Compound & Symmetry & System & Method & Remark & Phonon mean free path ℓ at which the normalised accumulated κ is 50% [nm] \\
\hline
rhombohedral ZnInGaO$_{4}$ & R3m & substitutional arsenic on the zinc site (As$_{Zn}$), ordered model, charge +3, no free-carrier scattering, 1e20 defects/cm³, 300 K, relaxation-time approximation & PBEsol (partly with r2SCAN force constants) + T-matrix and Boltzmann transport & the same calculation in r2SCAN missed its lab check on dopants that give free carriers; the defect's scattering is probably a little low; the real, disordered material conducts heat much less well & 270 \\